ordered Sc0.6In0.4N(0 1 0) surface (space group Immm, no. 71), 4.6 Å film
functional: DFT-PBE
ionization potential: 3.97 eV

In5P2As2Sb (space group I-4m2, no. 119)
functional: MACE-MPA-0+D3(BJ) (machine-learned potential)
formation energy: -0.14 eV per atom